First-principles data

compound, space group, theory, theoretical band gap [eV]
FrVOCl4, "C2, no. 5", HSE, 2.53
Cs2NaTl3Br6, "C2/m, no. 12", HSE, 3.90
RbTlGa2Cl8, "R-3, no. 148", HSE, 5.87
Rb2U3IrO12, "R-3m, no. 166", r²SCAN, 0.20
K4MnBr6, "R-3c, no. 167", r2SCAN+U+rVV10, 4.15
Rb2InP, "Amm2, no. 38", r2SCAN+rVV10, 0.36
K2TaH7, "C2/c, no. 15", HSE, 3.66
Na2NbPN4, "I-4, no. 82", HSE, 3.59